optB88-vdW predicts that W₈CoNiSi₂ (P422, #89) (-4.5% biaxial strain in the (001) plane) has a density of states within about 0.4 eV of the Fermi level of 0.595 states/eV per atom. DFT-LDA predicts that Hg4Sn2S5Te (P3m1) (at 1 GPa) has a density of states within about 0.4 eV of the Fermi level of 0.230 states/eV per atom.